Within HSE06 at r2SCAN's lattice, B on Be's site next to F on O's site in wurtzite BeO in P63mc (charge 0, C1 symmetry) is found to have a defect bond length d_B-O (shortest) of 1.468 Å and an average distance between the defect F atom and 3 neighboring Be atoms of 1.696 Å.